| compound | symmetry | system | theory | result |
|---|---|---|---|---|
| AlGa3N3Sb | P3m1 | - | rev-vdW-DF2 | unit-cell parameter a 3.167 Å; lattice parameter c 13.96 Å; density 5.480 g/cm³; average nearest-neighbor distance 2.037 Å; minimum first-shell distance around Al 1.898 Å; maximum first-shell bond length around aluminum 1.917 Å |
| BO4Sb | P3121 | - | PBE | unit-cell parameter a 4.757 Å; lattice parameter c 11.14 Å; density 4.484 g/cm³; average nearest-neighbor distance 1.554 Å; shortest interatomic distance involving B 1.483 Å |
| As7Ga5In2 | P1 | biaxial ε_∥ = +1.2%, (100) plane | r²SCAN | unit-cell parameter a 4.144 Å; length of lattice vector b 9.114 Å; lattice parameter c 10.15 Å; density 5.294 g/cm³; average nearest-neighbor distance 2.486 Å; minimum first-shell distance around As 2.443 Å |
| ordered CuIn0.5Ga0.5Se2 | I-4 | biaxial ε_∥ = +3%, (001) plane | PBE | unit-cell parameter a 5.949 Å; lattice parameter c 11.14 Å; density 5.288 g/cm³; average nearest-neighbor distance 2.490 Å; minimum first-shell distance around Se 2.456 Å; maximum first-shell bond length around selenium 2.656 Å |